First-principles data

crystal  case  functional  remark  result
low-density amorphous structure of InGaZnO<sub>4</sub> at 5.24 grams per cubic centimetre  In atom (bonded to 5 O; 2.64 Å from the defect) at an O vacancy holding two H (charge +2; as one H on metal and a hydroxyl; the missing O was bonded to 2 In and 2 Zn; nearest metals In at 2.0 Å, In at 2.2 Å, Zn at 2.2 Å, Zn at 2.3 Å and Ga at 3.4 Å)  r2SCAN  not checked against measurements; a learned potential made the glass; without the cell's charged background, about 0.2 eV higher per unit of positive charge; with the core hole its sign may differ  In 1s BE shift (initial state only) vs. mean In BE of the defect-free film 0.11 eV; In 1s binding energy shift in the initial-state approximation, relative to the same atom without the defect 0.28 eV
a-SiO<sub>2</sub> slab with 4.1 surface OH per nm²  reaction [C4H9O3P]H* + RuCp2 → [C4H9O3P]Ru(C5H5)* + CpH (RuCp2 = bis(cyclopentadienyl)ruthenium) at a full inhibitor layer of butylphosphonic acid (bound by BuPO3H2 + OH* → PC4H10O3* + H2O; 3.4 per nm²), 1.45 nm² surface unit cell, gas-phase pressure of 10 Pa  transition-state theory on ωB97M-V//r2SCAN+rVV10  not checked against measurements; one patch of a glass that a learned potential made; the slab has a lower form; with estimated vibrations  log10(net TOF / s⁻¹) at 150 °C, without competing reactions -22.8; log10(net TOF / s⁻¹) at 250 °C, without competing reactions -18.6; log10(net TOF / s⁻¹) at 350 °C, without competing reactions -15.7